Simulation summary

1. Na$_6$PbBr$_8$ (Fm-3m, #225): r²SCAN + spin-orbit coupling valence-band spin splitting 0.00 meV, spin-splitting parameter α of the valence band 0.00 eV Å, CB spin splitting 0.00 meV, linear spin-splitting coefficient of the conduction band 0.00 eV Å
2. Ta$_5$W$_3$ (P4/mmm, #123): r2SCAN Ta 5d projected DOS at the Fermi level (states/eV per Ta atom) 0.67, W 5d projected DOS at the Fermi level (states/eV per W atom) 0.82
3. Sr$_2$BiAlSe$_5$ (Cmc2$_1$, #36): r²SCAN+rVV10 electric field gradient V$_{zz}$ at Bi -15.4 ×10²¹ V/m², EFG asymmetry parameter η at the Bi site 0.23, Bi NQCC (absolute value) 157 MHz, highest NQR transition frequency for Bi 26.0 MHz, electric field gradient V$_{zz}$ at Al -1.26 ×10²¹ V/m², EFG asymmetry parameter η at the Al site 0.36
4. BaPdAuZn (R3m): r2SCAN ε$_2$^inter(3 eV) 8.2, ε$_2$^inter(5 eV) 4.5
5. Li6PS5I (Cc): r2SCAN energy offset between the first and second valence bands 0.01 eV
6. β-Zn2V2O7 (C2/m): r2SCAN zinc 3d occupation number per atom 9.9, centre of gravity of the occupied Zn 3d states with respect to the top of the valence band -4.35 eV, vanadium 3d occupation number per atom 2.9, centre of gravity of the occupied V 3d states with respect to the top of the valence band -3.59 eV, oxygen 2p occupation number per atom 4.9, centre of gravity of the occupied O 2p states with respect to the top of the valence band -2.68 eV
7. RbCrP2Se5S2 (C2): r²SCAN+rVV10 S NQCC (absolute value) 30.6 MHz, highest NQR transition frequency for S 15.7 MHz
8. Na$_3$NbSe$_4$ (P-43m, #215): r²SCAN+rVV10 mean net atomic charge of Na from Bader analysis 0.86 e, mean net atomic charge of Nb from Bader analysis 1.69 e, mean net atomic charge of Se from Bader analysis -1.07 e